| crystal | space group | method | result |
|---|---|---|---|
| monoclinic Y4NiRh | C2/c, No. 15 | DFT-r2SCAN | field gradient Vzz (Ni) 5.14 ×10²¹ V/m²; field gradient's asymmetry (Ni) 0.71; quadrupole coupling size (Ni) 20.2 MHz; highest NQR line (Ni) 10.9 MHz; field gradient Vzz (Rh) 7.01 ×10²¹ V/m²; field gradient's asymmetry (Rh) 0.69 |
| hexagonal K2GeF6 | P63mc, No. 186 | DFT-r2SCAN | field gradient Vzz (Ge) 0.48 ×10²¹ V/m²; field gradient's asymmetry (Ge) 0.00; quadrupole coupling size (Ge) 2.28 MHz; highest NQR line (Ge) 0.381 MHz |
| trigonal Cs3Hg2CdF9 | P-3m1, No. 164 | DFT-r2SCAN | field gradient Vzz (Cd) 0.25 ×10²¹ V/m²; field gradient's asymmetry (Cd) 0.00 |
| Sc3ZnN | Cmmm | DFT-r2SCAN | field gradient Vzz (Zn) 3.45 ×10²¹ V/m²; field gradient's asymmetry (Zn) 0.29; quadrupole coupling size (Zn) 10.2 MHz; highest NQR line (Zn) 3.00 MHz; field gradient Vzz (N) -0.26 ×10²¹ V/m²; field gradient's asymmetry (N) 0.44 |
| triclinic Ca2PtTe4O10Cl2 | P-1, No. 2 | DFT-r2SCAN | field gradient Vzz (Ca) 2.83 ×10²¹ V/m²; field gradient's asymmetry (Ca) 0.13; quadrupole coupling size (Ca) 2.79 MHz; highest NQR line (Ca) 0.597 MHz; field gradient Vzz (Cl) -6.34 ×10²¹ V/m²; field gradient's asymmetry (Cl) 0.67 |
| orthorhombic CeVSb3 | Pbcm, No. 57 | r2SCAN+rVV10 | field gradient Vzz (V) -1.23 ×10²¹ V/m²; field gradient's asymmetry (V) 0.69; quadrupole coupling size (V) 1.55 MHz; highest NQR line (V) 0.315 MHz |
| Mg6AlSn | P4/mmm | DFT-r2SCAN | field gradient Vzz (Al) -0.41 ×10²¹ V/m²; field gradient's asymmetry (Al) 0.00; quadrupole coupling size (Al) 1.47 MHz; highest NQR line (Al) 0.440 MHz; field gradient Vzz (Sn) 3.13 ×10²¹ V/m²; field gradient's asymmetry (Sn) 0.00 |
| monoclinic Ca4NiAu | C2/c, No. 15 | DFT-r2SCAN | field gradient Vzz (Ni) 1.63 ×10²¹ V/m²; field gradient's asymmetry (Ni) 0.12; quadrupole coupling size (Ni) 6.37 MHz; highest NQR line (Ni) 3.19 MHz |
| monoclinic La2Au2Zn3 | C2/m, No. 12 | DFT-r2SCAN | field gradient Vzz (La) 7.11 ×10²¹ V/m²; field gradient's asymmetry (La) 0.06; quadrupole coupling size (La) 35.4 MHz; highest NQR line (La) 7.59 MHz |
| tetragonal SrCu2As2 | P4/nmm, No. 129 | DFT-r2SCAN | field gradient Vzz (Sr) 1.39 ×10²¹ V/m²; field gradient's asymmetry (Sr) 0.00; quadrupole coupling size (Sr) 10.2 MHz; highest NQR line (Sr) 1.70 MHz |
| tetragonal Zr5ZnSb2 | I4/mcm, No. 140 | DFT-r2SCAN | field gradient Vzz (Zn) 4.15 ×10²¹ V/m²; field gradient's asymmetry (Zn) 0.00; quadrupole coupling size (Zn) 12.2 MHz; highest NQR line (Zn) 3.67 MHz; field gradient Vzz (Sb) 12.1 ×10²¹ V/m²; field gradient's asymmetry (Sb) 0.93 |
| monoclinic Ni4Ir3Zn | C2/m, No. 12 | DFT-r2SCAN | field gradient Vzz (Zn) -5.48 ×10²¹ V/m²; field gradient's asymmetry (Zn) 0.13; quadrupole coupling size (Zn) 16.2 MHz; highest NQR line (Zn) 4.83 MHz |